Simulation summary

the reaction CH3CH2CH2C* → CH3CH2CHC* + H* on Al/Rh-terminated RhAl(110) by rev-vdW-DF2 (remark: not checked against measurements) -> ΔE_rxn (species adsorbed separately) -0.20 eV
α-quartz SiO2 in P3221, N on O's site next to interstitial Na, charge +1, C1 symmetry, local vibrational mode: the 2nd highest of 2, an asymmetric Si-N-Si stretch, in a phonon gap by PBEsol at r2SCAN's lattice (remark: its lab check passed, but had no case like this) -> harmonic wavenumber ν̃ 982 1/cm
gas-phase ion-pair formation e⁻ + VCl3(SMe) → VCl2(SMe)⁺ (rearranged) + Cl⁻ + e⁻ by ωB97M-V//ωB97X-D3(BJ) (remark: not checked against measurements) -> thermodynamic threshold (T = 0 K) 8.24 eV
a 5-atom Ni cluster on bare β-Mo2N(001), unreacted with the surface by RPBE (remark: the same calculation in r2SCAN+rVV10 missed its lab check; the flat form isn't level) -> energy of the heaped or upright form less the flat-lying form 0.44 eV
In_6 on Si(100)-(2×1) fully terminated by H at one H per dimer atom, unreacted with the surface by rev-vdW-DF2 (remark: the same calculation in r2SCAN+rVV10 missed its lab check; a larger cell may hold a lower, longer shape; rests on an intact structure that is metastable against reacting with the surface; the flat form isn't level) -> energy of the heaped or upright form less the flat-lying form -0.81 eV
Ru(0001) with a quarter monolayer of atomic oxygen adsorbed at hcp hollows in a (2×2) arrangement, surface Ru atom (bonded to O and 9 Ru, and to Cl of the adsorbate; 1.1 Å below the adsorbate-free surface's top heavy atom; one of 4 alike) beside reacted GeCl4 (split into Cl2Ge (on O and Ru) and 2 × Cl (on Ru)), coverage 0.99 per nm² by r2SCAN ΔSCF on r2SCAN+rVV10 geometries (remark: its lab check passed, but had no case like this; other products may be lower) -> Ru 3d5/2 core-level binding energy relative to EF (calibrated against one experimental peak) 280.12 eV, ΔBE(Ru 3d5/2) vs. the substrate peak 0.12 eV, initial-state contribution to the Ru 3d5/2 core-level shift relative to the substrate peak 0.20 eV, final-state component of the Ru 3d5/2 CLS (referenced to the substrate line) -0.08 eV
HfRhGe in Pnma, r2SCAN structure, axes b < a < c by HSE06 + Boltzmann transport with a constant mean free path (remark: not checked against measurements) -> relative resistivity change in a transverse magnetic field (orbital effect, averaged over three axes, B times mean free path of 100 T nm) 1.1 %, relative resistivity change in a transverse magnetic field (orbital effect, averaged over three axes, B times mean free path of 1000 T nm) 29 %, three-axis-averaged longitudinal orbital magnetoresistance at Bλ = 100 T·nm 0.40 %, three-axis-averaged longitudinal orbital magnetoresistance at Bλ = 1000 T·nm 13 %
Hf0.5Zr0.5O2:Lu (6.25 cat%) in the monoclinic P21/c phase with compensating V_O on 1.56% of sites, clamped to the polar phase's (001) plane at 0% biaxial strain, in its own lowest orientation, one quasi-random Hf15Zr15Lu2O63 cell by r2SCAN+rVV10 (remark: not checked against measurements) -> smallest of the three pseudocubic lattice parameters 5.051 Å, median of the three pseudocubic lattice parameters 5.255 Å, max(apc, bpc, cpc) 5.280 Å
hydroxylated monoclinic HfO2(001) with 7.6 bridging OH/nm², reaction O-H* + TaCl5 → O-TaCl4* + HCl (first ligand exchange), 1.06 nm² cell by r2SCAN+rVV10 -> Bader charge on the reacting H atom in the transition state 0.52 e, Bader charge on the reacting Ta atom in the transition state 2.75 e, Bader charge on the reacting Cl atom in the transition state -0.54 e
amorphous mixed oxide of indium, gallium and zinc in the atomic proportions 3:1:1, O atom (bonded to 3 In and 1 Ga; 3.72 Å from the defect) at interstitial H (charge +1; as a hydroxyl; nearest metals In at 2.4 Å, In at 2.8 Å, Zn at 2.8 Å, In at 2.8 Å and In at 2.9 Å) by r2SCAN (remark: such values missed their lab check; a learned potential made the glass) -> nuclear quadrupole coupling constant C_Q of ¹⁷O -1.11 MHz, EFG tensor asymmetry 0.26
gaseous TaH, name: tantalum monohydride by PBE0-D3(BJ)//ωB97X-D3(BJ) (remark: the singlet is spin-contaminated, so the true gap is probably about twice this; a ground state's spin is unsure) -> ΔE(triplet → singlet) excluding zero-point energy 0.19 eV
dissociation of adsorbed HCHO into adsorbed HCO and H on Co(0001) by rev-vdW-DF2 -> breaking C-H bond distance at the TS 1.54 Å, TS imaginary mode frequency with a frozen slab (absolute value) 786 1/cm, Q_ads^TS (Bader, net) -0.67 e, ZPE correction to Ea,fwd -0.11 eV